Calculated properties

Formula & Space group & Functional & Result \\
\hline
Cs$_{3}$WF$_{8}$ & #121 & r²SCAN+U & electric field gradient V$_{zz}$ at W 20.2 ×10²¹ V/m²; electric field gradient asymmetry η at the tungsten nucleus 0.00 \\
Zr$_{3}$NiSi$_{3}$ & #12 & r2SCAN & second-order elastic constant C$_{46}$ 7.9 GPa \\
Sc$_{5}$Ni$_{4}$Ir & #123 & r2SCAN & E$_{form}$ -0.60 eV atom⁻¹ \\
NaCuUTe$_{3}$ & #63 & r²SCAN+rVV10 & calculated smallest direct band-gap energy E$_{g}$,dir 0.53 eV; calculated band gap in the presence of spin-orbit coupling 0.40 eV \\